Simulation summary

DD-RSH-CAM run on zinc-blende indium arsenide, point defect Ti_In finished: distance from the Ti atom to its nearest neighbour, As (charge 0) = 2.55 Å, displacement of the Ti atom from the lattice site (charge 0) = 0.09 Å
DD-RSH-CAM run on cubic gallium arsenide, point defect Ti_Ga finished: distance from the Ti atom to its nearest neighbour, As (charge +1) = 2.45 Å, displacement of the Ti atom from the lattice site (charge +1) = 0.11 Å, distance from the Ti atom to its nearest neighbour, As (charge 0) = 2.50 Å, displacement of the Ti atom from the lattice site (charge 0) = 0.11 Å, distance from the Ti atom to its nearest neighbour, As (charge -1) = 2.51 Å, displacement of the Ti atom from the lattice site (charge -1) = 0.04 Å
DD-RSH-CAM run on ordered In₀.₇₅Al₀.₂₅As (P4̄3m, cubic), point defect Ti_Al, chemically ordered alloy finished: distance from the Ti atom to its nearest neighbour, As (charge +1) = 2.47 Å, displacement of the Ti atom from the lattice site (charge +1) = 0.01 Å, distance from the Ti atom to its nearest neighbour, As (charge 0) = 2.55 Å, displacement of the Ti atom from the lattice site (charge 0) = 0.01 Å
DD-RSH-CAM run on zinc-blende aluminum arsenide (F4̄3m, cubic), point defect Ti_Al finished: distance from the Ti atom to its nearest neighbour, As (charge +1) = 2.46 Å, displacement of the Ti atom from the lattice site (charge +1) = 0.08 Å, distance from the Ti atom to its nearest neighbour, As (charge -1) = 2.55 Å, displacement of the Ti atom from the lattice site (charge -1) = 0.01 Å